DFT results

[DFT (r2SCAN)] AgSn2Sb (R-3m): density of states within about 0.4 eV of the Fermi level = 0.427 states/eV per atom
[PET-OMat-S (machine-learned potential)] BaAs2Te2Se6 (P-1): volume = 33.3 Å³ per atom
[LAK] Tl2ReCl6 (Fm-3m), point defect Te_Cl, site fraction 1/24 (remark: not the ground state; doubtful: the cell's symmetry or starting geometry may have kept it from a lower structure): theoretical widest gap near the Fermi level = 0.937 eV, theoretical gap between filled and empty levels = 0.000 eV
[PET-OMAD-S (machine-learned potential)] Ru4CuAl5 (P4/mmm) (remark: without LO-TO splitting): highest zone-center phonon = 366 cm⁻¹
[hybrid DFT (HSE06)] SnGeSi6 (Pmm2), neutral Si vacancy (site 3 of 6), 32-atom cell: theoretical gap between filled and empty levels = 0.000 eV
[PET-MAD-S 1.6 (machine-learned potential)] Pd2B (Pnnm), point defect Mg_Pd, site fraction 1/16: substitution energy = 0.32 eV
[DFT (r2SCAN)] Zr3MoRh2 (P-3m1), Au substituting for Rh (site 1 of 3), 1 in 12: substitution energy = 0.90 eV
[MACE-MPA-0 (machine-learned potential)] L21 ZrAu2In, neutral point defect Au_Zr, supercell size: 32 atoms, reference: pure elements: formation energy = 1.76 eV